First-principles data

formula  symmetry  system  theory  remark  result
Tm6MgSb2  P-62m, no. 189  -  r2SCAN meta-GGA  4f moments left out; the magnetic order is undecided  largest local moment 0.16 μ_B; saturation magnetization 0.00 T; absolute value of the spin polarization at E_F 0.00 %
VMo2Si  P42/mmc, no. 131  -  vdW-DF-cx  -  D_calc 8.10 g cm⁻³; formation energy with respect to competing phases 29 meV atom⁻¹; electronic DOS g(E_F) 0.51 per eV per atom
Ni4CuGa3(211) surface  Im-3m, no. 229  no spin  r2SCAN meta-GGA  -  surface energy σ 1.67 J m-2
Ac3SnC  Pm-3m, no. 221  -  r2SCAN+rVV10  -  G-modulus 37 GPa; Young modulus 92 GPa